We ran ωB97M-V//ωB97X-D3(BJ) on the Sc + Cl dissociation channel of the isolated ScCl molecule (remark: not checked against measurements; a ground state's spin is unsure; spin-contaminated) and found that its bond dissociation energy at 0 K is 4.52 eV. We ran r2SCAN-D4//ωB97X-D3(BJ) on the gas-phase dissociation GaCl2(SMe) → GaCl(SMe) + Cl (remark: not checked against measurements) and found that its bond dissociation energy at 0 K is 4.18 eV. When the gas-phase dissociation Rh(CO)(NH3) → Rh(NH3) + CO is calculated with ωB97M-V//ωB97X-D3(BJ) (remark: not checked against measurements; unsure, as CCSD(T) disagrees), the bond dissociation energy at 0 K is 2.36 eV. We ran CCSD(T)//ωB97X-D3(BJ) on the gas-phase dissociation SiHCl2Br → SiCl2Br + H (remark: not checked against measurements) and found that its bond dissociation energy at 0 K is 3.88 eV. When the gas-phase dissociation PMe2(OtBu) → PMe2 + OtBu is calculated with B2GP-PLYP-D3(BJ)//ωB97X-D3(BJ) (remark: not checked against measurements), the bond dissociation energy at 0 K is 3.66 eV. When the gas-phase dissociation 2-C5F8 → CF3CCCF2CF2 + F (parent molecule: octafluoro-2-pentyne) is calculated with r2SCAN-D4//ωB97X-D3(BJ) (remark: not checked against measurements), the bond dissociation energy at 0 K is 5.17 eV. We ran r2SCAN-D4//ωB97X-D3(BJ) on the gas-phase dissociation ZnF(OH) → ZnF + OH (remark: not checked against measurements) and found that its bond dissociation energy at 0 K is 4.01 eV. When the gas-phase dissociation AlMe(SiMe3) → Al(SiMe3) + CH3 is calculated with PBE0-D3(BJ)//ωB97X-D3(BJ) (remark: not checked against measurements), the bond dissociation energy at 0 K is 2.32 eV. When the gas-phase dissociation GeOI2 → GeI2 + O is calculated with r2SCAN-D4//ωB97X-D3(BJ) (remark: not checked against measurements), the bond dissociation energy at 0 K is 3.68 eV. When symmetric cleavage of the isolated [MgBr₂]2 dimer into two neutral MgBr₂ units is calculated with PBE0-D3(BJ)//ωB97X-D3(BJ) (remark: not checked against measurements), the bond dissociation energy at 0 K is 1.67 eV. When the unimolecular gas-phase decomposition of Ti(SH)₄ to Ti(SH)₃ + SH is calculated with PBE0-D3(BJ)//ωB97X-D3(BJ) (remark: not checked against measurements), the bond dissociation energy at 0 K is 3.02 eV. We ran B2GP-PLYP-D3(BJ)//ωB97X-D3(BJ) on cleavage of the NbOCl–O bond in gas-phase NbO₂Cl (remark: not checked against measurements) and found that its bond dissociation energy at 0 K is 6.92 eV. When cleavage of the MoI–I bond in gas-phase MoI₂ is calculated with r2SCAN-D4//ωB97X-D3(BJ) (remark: not checked against measurements), the bond dissociation energy at 0 K is 2.62 eV. When the gas-phase dissociation MgCl(OH) → Mg(OH) + Cl is calculated with CCSD(T)//ωB97X-D3(BJ) (remark: not checked against measurements), the bond dissociation energy at 0 K is 4.80 eV. When the gas-phase dissociation IrMe(CO)4 → Ir(CO)4 + CH3 is calculated with r2SCAN-D4//ωB97X-D3(BJ) (remark: not checked against measurements), the bond dissociation energy at 0 K is 2.08 eV. When cleavage of the GeFCl₂–Cl bond in gas-phase GeFCl₃ is calculated with r2SCAN-D4//ωB97X-D3(BJ) (remark: not checked against measurements), the bond dissociation energy at 0 K is 3.77 eV. When the unimolecular gas-phase decomposition of W(CO)₄(PH₃) to W(CO)₄ + PH₃ is calculated with ωB97M-V//ωB97X-D3(BJ) (remark: not checked against measurements), the bond dissociation energy at 0 K is 1.56 eV. We ran PBE0-D3(BJ)//ωB97X-D3(BJ) on the gas-phase dissociation RhCp(N2) → RhCp + N2 (remark: not checked against measurements; a ground state's spin is unsure) and found that its bond dissociation energy at 0 K is 0.92 eV. We ran PBE0-D3(BJ)//ωB97X-D3(BJ) on the gas-phase dissociation nHexNH2 → CH3CH2CH2CH2CH2CH2NH + H (parent molecule: hexylamine) (remark: not checked against measurements) and found that its bond dissociation energy at 0 K is 4.07 eV. When cleavage of the NF–Cl bond in gas-phase NFCl is calculated with ωB97M-V//ωB97X-D3(BJ) (remark: not checked against measurements), the bond dissociation energy at 0 K is 2.05 eV. We ran PBE0-D3(BJ)//ωB97X-D3(BJ) on the unimolecular gas-phase decomposition of CoBr(CO)₃ to CoBr(CO)₂ + CO (remark: not checked against measurements; a ground state's spin is unsure) and found that its bond dissociation energy at 0 K is 1.00 eV. We ran PBE0-D3(BJ)//ωB97X-D3(BJ) on the unimolecular gas-phase decomposition of GaH₂(PH₃) to GaH₂ + PH₃ (remark: not checked against measurements) and found that its bond dissociation energy at 0 K is 0.55 eV. We ran B2GP-PLYP-D3(BJ)//ωB97X-D3(BJ) on the gas-phase dissociation Ni(MeCp)H → NiH + MeCp (remark: not checked against measurements; spin-contaminated) and found that its bond dissociation energy at 0 K is 3.07 eV. When the gas-phase dissociation SbHMe → SbH + CH3 is calculated with PBE0-D3(BJ)//ωB97X-D3(BJ) (remark: not checked against measurements), the bond dissociation energy at 0 K is 2.21 eV.